Simulation summary

Compound & Space group & Case & Method & Remark & Result \\
\hline
Cd$_{2}$S$_{2}$Se$_{3}$Zn$_{3}$(11-20) & R3m, no. 160 & 8.0 Å film & BEEF-vdW & - & calculated smallest direct gap 1.764 eV \\
Cl$_{3}$CrRb & C2/c, no. 15 & Bi-for-Cr substitution (site 2 of 2), 1 in 8 & r2SCAN+rVV10 & not the ground state & net spin moment of the cell 29 μB; largest spin moment on one atom 3.582 μB \\